monoclinic O2Zr, (Al_Zr–Ca_Zr) defect complex, charge -3, atom: Ca with 7 O at 2.22 to 2.49 Å, part of the defect by HSE06 ΔSCF on r2SCAN geometries (remark: such values missed their lab check, which had only other elements) → Ca 2p binding energy minus that of calcium substituting for zirconium in charge state -2 0.17 eV
I-doped CdTe (F-43m, 4.5×10²⁰ cm⁻³, 3.12% of Te sites substituted), periodic array of neutral dopants, at the undoped r2SCAN+rVV10 lattice, no spin-orbit coupling by r²SCAN (remark: the same calculation in HSE06 missed its lab check) → calculated ΔEg on doping (host-like band edges) 0.003 eV
a 3-atom Mn cluster on θ-TaN(0001), with a full layer of NH in the places of the next N by PBEsol (remark: an idealized termination; the same calculation in r2SCAN+rVV10 missed its lab check; reactions weren't searched for, so a lower one may exist) → energy of the configuration with broken surface bonds relative to the lowest-energy intact one -2.02 eV
non-crystalline In–Ga–Zn oxide with [In]:[Ga]:[Zn] = 4:1:1, O atom (bonded to 2 In and 1 Zn; to 3 In and 1 Zn without the defect; 3.88 Å from the defect) at interstitial H (charge -1; as a hydroxyl; nearest metals Zn at 2.4 Å, In at 2.6 Å, In at 2.7 Å, In at 3.0 Å and In at 3.3 Å) by r²SCAN (remark: not checked against measurements; a learned potential made the glass; metals trap two of the electrons, and in HSE06 such forms are almost never as stable as charge +1; includes a lasting rearrangement of the glass; without the cell's charged background, about 0.2 eV higher per unit of positive charge; with the core hole its sign may differ) → O 1s XPS binding energy shift (initial-state approximation) referenced to the mean of all O sites in the defect-free film -0.37 eV, O 1s binding energy shift without final-state effects, relative to the same atom in the absence of the defect -0.09 eV